Calculated properties

| Crystal | Space group | System | Functional | DOS at EF [states/(eV atom)] |
|---|---|---|---|---|
| tetragonal CuAl2 (copper dialuminide) | I4/mcm | rhodium atoms randomly occupying copper lattice sites, c = 11.9/100 per lattice site, or 36% relative to Cu sites only | r2SCAN on PBEsol geometries | 0.37 |
| NiAl | Pm-3m | randomly placed Ti atoms on Al sites, 6.1 per 100 lattice sites, or 12% of the Al sites | LDA on PBEsol geometries | 0.43 |